Formula & Case & Theory & Remark & Harmonic wavenumber [cm-1] \\
\hline
α-cristobalite SiO2(101) surface with 4.9 single silanol groups per nm² & band of the antisymmetric Si-O stretch of O bonded to two Si (one mode per cell) at the reacting site after the step O-SiMe3* + SiCl4 → O-SiCl3* + SiMe3Cl (earlier: SiMe3(NMe2) binds at O-H and loses NMe2 as HNMe2), slab model with a cell area of 1.6 nm² & rev-vdW-DF2 & such values missed their lab check in r2SCAN+rVV10; the product may have lower forms & 1093 \\